Calculated properties

Crystal, Symmetry, System, Theory, Remark, Result
reaction Ni(iPr-amd)2* → Ni(iPr-amd)* + iPr-amd* on Ni/Si-terminated NiSi(111), -, "iPr-amd: N,N'-diisopropylacetamidinate", optB88-vdW//rev-vdW-DF2, the same calculation in rev-vdW-DF2 missed its lab check; the surface itself rearranges; no saddle was found on the path, "E_max(proposed path) − E(adsorbed reactant) 0.75 eV; barrier along the proposed path, relative to the gas-phase reactant -3.05 eV"
a-InGaZnO (In:Ga:Zn = 1:2:1), -, "O atom (bonded to 1 In, 1 Ga and 1 Zn; 3.68 Å from the defect) at interstitial H (charge -1; as a hydroxyl; nearest metals Zn at 2.5 Å, Ga at 2.5 Å, Ga at 2.6 Å, Zn at 2.9 Å and Ga at 3.1 Å)", HSE06 on r²SCAN geometries, "such values missed their lab check; a learned potential made the glass; it may ionize in a larger cell; metals trap two of the electrons, and in HSE06 such forms are almost never as stable as charge +1; includes a lasting rearrangement of the glass", electric quadrupole coupling constant C_Q of the O-17 nucleus 5.31 MHz
the aqueous oxidation of the Ge-Si bond of Ge(SiH3)2(OH)-SiH3 (a cluster model of SiGe) by ClO⁻, -, "3 further explicit waters, etchant at 1 mol/L, an alternative to the lowest path found, one-step oxidation", LC-ωPBE-D3(BJ)/SMD//B3LYP-D4, "this method missed its lab check; only the oxidant's O transfer was searched, and its Cl transfer may be much faster; ωB97M-V's barriers for Ge and SiGe are far above those from measured etch rates", Gibbs free energy barrier at 25 °C (largest rise from the reactants or any preceding minimum) 47.0 kJ/mol
MgO, Fm-3m, "Os-for-Mg substitution, charge -1, spin 1/2, about D4h symmetry, nucleus: Mg with 6 O at 1.90 to 2.13 Å, 4.33 Å from the atom with the most spin, mean of 2 alike", PBEsol on HSE06 geometries, -, ²⁵Mg NQCC -11.2 MHz; atomic spin population (Voronoi partitioning) 0.014 electrons
bare rutile GeO2(110), -, "ordered monolayer of the thiol C4H10S (R-SH → RS* + H*, R = butyl, H* on a surface anion), 4.2 molecules per nm², 3 per cell", r²SCAN+rVV10 on rev-vdW-DF2 geometries, "not checked against measurements; sensitive to the slab's thickness; not every molecule is bonded to the surface; protons moved, so the layer isn't quite the equation's product", "average reaction energy per adsorbate (uncoated surface and gas as reference, negative = favourable) -1.48 eV"
"the aqueous conversion of [Mg(C2H7O7P2)(H2O)4]⁺ (octahedral, singlet, ligand bound by 2 phosphoryl O, protonated at alcohol O and phosphoryl O ×3) to [Mg(C2H7O7P2)(H2O)5]⁺ (octahedral, singlet, ligand bound by 1 phosphoryl O, protonated at alcohol O and phosphoryl O ×3)", -, "balanced by liquid water; ligand, in any protonation state: 1-hydroxyethane-1,1-diphosphonate", LC-ωPBE-D3(BJ)/SMD//B3LYP-D4 with no outer waters, not checked against measurements, ΔG° at 25 °C 14.6 kJ/mol
isolated Pd adatom at the A-type step (square microfacet) of Al(111), -, -, PBEsol, "the adatom is metastable, as it's lower once it enters or rearranges the surface", adatom energy at the step bottom relative to the terrace -1.005 eV
LiF(100), -, "ligand transfer F* + BFCl2 → Cl* + BF2Cl, which hands Cl to a top Li atom (originally bonded to 5 F), lateral cell area of 1.18 nm²", rev-vdW-DF2//r²SCAN+rVV10, r2SCAN+rVV10 missed its lab check on barriers; a higher saddle may lie on the way; a lower path may exist; the saddle covers only a later part of the step, activation barrier relative to the adsorbed state 0.52 eV; transition-state energy relative to the separated reactants -0.21 eV